Calculated properties

[r2SCAN] a-InGaZnO4, O atom (bonded to 2 Ga and 1 Zn; 2.92 Å from the defect) at an O vacancy (charge +2; the missing O was bonded to 4 Zn; nearest metals Zn at 2.3 Å, Zn at 2.4 Å, Zn at 2.4 Å, Zn at 3.3 Å and Zn at 3.4 Å) (remark: not checked against measurements; a learned potential made the glass; without the cell's charged background, about 0.2 eV higher per unit of positive charge; with the core hole its sign may differ): initial-state oxygen 1s core-electron binding energy minus its mean value in the film without defects = 0.49 eV, O 1s binding energy shift in the initial-state approximation, relative to the same atom without the defect = 0.11 eV
[HSE06] LuAlSi (Cmcm) (remark: not checked against measurements): AFS (sum of spin-up and spin-down) = 16.4 Å⁻², mean Fermi velocity vF = 8.73 ×10⁵ m/s, DOS at EF = 0.230 states/(eV atom)
[r2SCAN on r2SCAN+rVV10 geometries] SiO2(101) (α-cristobalite, single SiOH: 4.9 nm⁻²), C atom (in C6H13O3V; bonded to O and 2 C) of the adsorbed product of the step O-VO(OiPr)2* + H → O-VO(OiPr)(OCMe2)* + H2 (earlier: VO(OiPr)3 binds at O-H and loses OiPr as iPrOH), θ = 0.61 nm⁻² (remark: the product may have lower forms): ground-state q_Bader(C) = 0.92 e, ground-state μ_spin(C) = 0.02 μB
[r2SCAN+rVV10] clean monoclinic HfO2(001) surface, surface Hf atom (bonded to 5 O, and to N of the adsorbate; 0.6 Å below the adsorbate-free surface's top heavy atom; one of 2 alike) beside reacted Ta(NMe2)5 (split into C8H24N4Ta (on Hf and O) and C2H6N (on Hf)), θ = 0.95 nm⁻² (remark: the surface is metastable, as it has a lower form; includes a rearrangement of the slab; other products may be lower): shortest Hf–O bond = 1.93 Å, max. Hf-O bond distance = 2.37 Å, d(Hf–N_ads) = 2.25 Å
[r2SCAN on PBEsol geometries] cubic Pt (#225), substitutional Cr on the Pt site at the 1/2⟨110⟩ 60° dislocation, Burgers vector b = 1/2⟨110⟩, ξ = ⟨110⟩, glide on (111), linear defect density of 1 per 8.3 Å (remark: this method missed its lab check in other metals): Eb to the dislocation, positive if attractive = 0.00 eV
[PBEsol + non-self-consistent spin-orbit coupling on rescaled r2SCAN geometries] cubic AuAl2 (#225), freestanding 2.9-nm-thick (100)-oriented thin film, conduction along [011] at 300 K, 19 layers of atoms, each face ending in aluminum (remark: not checked against measurements): ballistic electrical conductance per unit width with a rigid -0.2 eV shift of the Fermi level = 23.7 G₀/nm, ballistic electrical conductance per unit width with a rigid -0.1 eV shift of the Fermi level = 23.2 G₀/nm, ballistic electrical conductance per unit width with a rigid +0.1 eV shift of the Fermi level = 24.0 G₀/nm, ballistic electrical conductance per unit width with a rigid +0.2 eV shift of the Fermi level = 22.4 G₀/nm
[ωB97M-V/SMD//B3LYP-D4] fifth transition state in the aqueous cleavage of the Si-N bond of SiF2-NH in the ring SiF2NH(SiH2NH) (a cluster model of silicon nitride) by water (helped by H3PO4), 3 further explicit waters, etchant at 1 mol/L, associative path; at this point: Si-O breaks: Wiberg bond index (WBI) for the Si-N bond to the departing group = 0.44, IAO charge on the central Si atom = 1.87 e, IAO partial charge of the leaving nitrogen atom = -0.94 e
[RPBE//rev-vdW-DF2] decomposition of Si3H8* to SiH3SiH2SiH2* + H* over Co/Si-terminated CoSi(100) in the presence of coadsorbed PF3 (4.3 nm⁻²), simulation cell of 1.17 nm² in the surface plane (remark: an adsorbed state may be short-lived): activation barrier for the back reaction starting from separately adsorbed products = 0.08 eV
[RPBE//rev-vdW-DF2] conversion of adsorbed CHC to adsorbed CH plus an adsorbed C atom on the (131) surface of C54-type TiSi2 (Si/Ti-terminated, a < b < c) (remark: not checked against measurements; the surface itself rearranges): surface reaction energy ΔE, each adsorbate in its own cell = 0.20 eV
[HSE06] monoclinic ZrO2, Sc incorporated on the Zr sublattice, ground-state configuration in each charge state (remark: not checked against measurements): E_f(strained) − E_f(unstrained) for q = -1 at EF = E_VBM, hydrostatic ΔV/V0 = -1.5% = 6 meV, E_f(strained) − E_f(unstrained) for q = -1 at EF = E_VBM, hydrostatic ΔV/V0 = +1.5% = 9 meV, change in defect formation energy at -2% biaxial strain in the (001) plane for charge state -1, with the Fermi level at the VBM = 107 meV, change in defect formation energy at +2% biaxial strain in the (001) plane for charge state -1, with the Fermi level at the VBM = -54 meV, ΔEf (q = -1, EF = E_VBM) at -1% strain under uniaxial stress along [100] = 37 meV, ΔEf (q = -1, EF = E_VBM) at +1% strain under uniaxial stress along [100] = -35 meV
[transition-state theory with Eckart tunneling on ωB97M-V//ωB97X-D3(BJ)] HfHF3 + SiH4 → HfH2F2 + SiH3F (gas-phase ligand exchange) (remark: not checked against measurements): high-pressure-limit log₁₀(reaction efficiency per collision) at 100 °C = -17.9, high-pressure-limit log₁₀(reaction efficiency per collision) at 200 °C = -15.0, high-pressure-limit log₁₀(reaction efficiency per collision) at 300 °C = -13.1, high-pressure-limit log₁₀(reaction efficiency per collision) at 400 °C = -11.7
[r2SCAN] hexagonal SiC (#186), He_i at the 90° Si-core Shockley partial in the basal plane, 4H polytype, Burgers vector 1/3⟨1-100⟩, line along ⟨11-20⟩, glide plane (0001), core structure: glide set, with the single-period reconstruction, one defect per 12.3 Å of line (remark: this method missed its lab check in Si; the clean core has a lower form, which was corrected for): defect–dislocation binding energy at EF = EV + 0.51 eV, positive for attraction = 0.61 eV, defect–dislocation binding energy at EF = EV + 2.07 eV, positive for attraction = 0.61 eV
[r2SCAN] a-In–Ga–Zn–O with cation ratio In:Ga:Zn = 1:4:1, Zn atom (neighbours O at 1.88, 1.89, 2.06 and 2.49 Å; nearest metal Ga at 2.92 Å; 2.95 Å from the defect) at interstitial H (charge +1; as a hydroxyl; nearest metals Ga at 2.3 Å, Ga at 2.6 Å, In at 2.7 Å, Zn at 3.0 Å and Ga at 3.2 Å) (remark: not checked against measurements; a learned potential made the glass; without the cell's charged background, about 0.2 eV higher per unit of positive charge; with the core hole its sign may differ): initial-state zinc 1s core-electron binding energy minus its mean value in the film without defects = 1.08 eV, Zn 1s binding energy shift in the initial-state approximation, relative to the same atom without the defect = 0.52 eV
[rev-vdW-DF2//r2SCAN+rVV10] Co(0001) clean surface, reaction TiCl3* → TiCl2* + Cl* (further dissociation; following TiCl4 → TiCl3* + Cl*; the grafted Ti is bonded to seven Co of the surface), 0.84 nm² slab cell (remark: not checked against measurements): ΔE‡ = 0.41 eV, Ea,rev = 0.14 eV
[r2SCAN+rVV10] rutile TiO2 with 1 Sr_Ti and 1 V_O per 12-f.u. cell, most stable configuration found, cell and ions fully relaxed, P1 symmetry, ideal rutile axes (a ≤ b) (remark: not checked against measurements; the rutile cell is probably only metastable; the rutile cell is partly reconstructed; the rutile cell can't hold a distortion that may lower it; the cell is polar, so this may be a frozen ferroelectric's response; undoped rutile TiO2 comes out much too soft; includes local shifts around the defects): ionic polarization P_ion (nominal charges) = 53.1 μC cm⁻²
[RPBE on PBEsol geometries] Mo (Im-3m), Sc on Mo's site at the ⟨100⟩ edge dislocation, Burgers vector ⟨100⟩, line along ⟨011⟩, glide plane (011), one defect per 8.9 Å of line (remark: the same calculation in r2SCAN missed its lab check in other metals): Eb to the dislocation, positive if attractive = 1.12 eV